Task: estimate the r²SCAN result for the (131) Hf3GeN surface in Cmcm.
Answer: electron work function 3.78 eV

Task: estimate the r²SCAN+rVV10 result for LaCuTe2 in Pnma.
Answer: atomic volume 28.6 Å3/atom

Task: estimate the r²SCAN result for ThB2 in P6/mmm.
Answer: density ρ 10.32 g/cm^3, energy above the convex hull of competing phases 60 meV atom⁻¹, E_coh per atom 6.59 eV atom⁻¹ and N(E_F) 0.24 per eV per atom

Task: estimate the r²SCAN+rVV10 result for Sr24WSi7O8 in Pm.
Answer: density ρ 4.22 g/cm^3, energy above the convex hull of competing phases 114 meV atom⁻¹ and E_coh per atom 4.16 eV atom⁻¹

Task: estimate the r²SCAN+rVV10 result for SnSbO4 in Cmmm.
Answer: shear modulus μ 79 GPa and Young's modulus (Y) 208 GPa

Task: estimate the r²SCAN result for the (114) surface of Cu2RhGeSe4 in I-42m.
Answer: surface energy σ 0.32 J m⁻²

Task: estimate the r²SCAN result for Co5As in P4/mmm.
Answer: calculated band gap E_g 0.00 eV

Task: estimate the r²SCAN result for Sr2Pd12P7 in P-3.
Answer: net magnetic moment μ 0.00 Bohr magnetons per atom

Q: What does r²SCAN+U+rVV10 give for T′-Pr2CuO4 in I4/mmm?
A: The formation energy from the elements is -2.86 eV atom⁻¹.

Task: estimate the r²SCAN result for CmB6 in Pm-3m.
Answer: maximum magnetic moment on an individual atom 6.70 Bohr magnetons, magnetization 0.00 T, absolute spin polarisation at the Fermi level 0.00 % and FM stabilisation energy against the most favourable competing order -24 meV per magnetic atom

Task: estimate the r²SCAN+rVV10 result for the (0001) NaLiBi2Te2Se2 surface in R-3m (remark: may be polar).
Answer: surface energy σ 0.86 J m⁻²

Task: estimate the r²SCAN result for Dy2Ru2GaSi3 in Pm.
Answer: atomic volume 18.0 Å3/atom

Task: estimate the HSE06 result for Hf2SnO5 in P21/c.
Answer: atomic volume 13.2 Å3/atom

Q: What does r²SCAN give for Ni2Pt3 in P4/m?
A: The density ρ is 17.12 g/cm^3, the energy above the convex hull of competing phases is 37 meV atom⁻¹, the E_coh per atom is 5.37 eV atom⁻¹ and the N(E_F) is 1.15 per eV per atom.

Q: What does a fit to the RPA's screening (on r²SCAN's bands) give for LiSrCaMg2AlN4 in P21/m?
A: The range-separation parameter μ is 1.32 Å⁻¹.

Q: What does r²SCAN+U+rVV10 give for Ba3Ti2O6(O2) in Cm?
A: The net magnetic moment μ is 0.00 Bohr magnetons per atom.

Q: What does HSE06 give for TaAsO4 in Pna21?
A: The formation energy from the elements is -2.17 eV atom⁻¹.

Task: estimate the r²SCAN result for the (10-12) surface of Ba5V3O12F in P63/m.
Answer: surface energy σ 0.63 J m⁻²

Q: What does r²SCAN give for the (11-21) Ta5N6 surface in P63/mcm?
A: The surface energy σ is 2.34 J m⁻².

Q: What does r²SCAN give for Y2Ga2Sb in R-3m?
A: The atomic volume is 24.4 Å3/atom.

Task: estimate the r²SCAN result for NaTi3O2N2 in R-3m.
Answer: shear modulus μ 127 GPa and Young's modulus (Y) 311 GPa

Q: What does HSE06 give for Ga2Al2O5 in C2/c?
A: The calculated band gap E_g is 4.65 eV.

Task: estimate the r²SCAN result for AuVO4 in P4/n.
Answer: shear modulus μ 19 GPa and Young's modulus (Y) 42 GPa

Task: estimate the r²SCAN result for Ti2AgC in R-3m.
Answer: formation energy from the elements -0.55 eV atom⁻¹